1. TlLiSSe (C2, monoclinic), Te-on-S substitution (TeS), substitution level 1/10: DD-RSH-CAM calculated largest Eg near the Fermi energy 2.043 eV, calculated occupied-unoccupied gap 2.043 eV